Computed values

Within AM05, cubic Rb<sub>3</sub>Bi (remark: doubtful: the gap is so narrow that the bands may be crossed or inverted) is found to have a calculated smallest direct gap of 0.183 eV.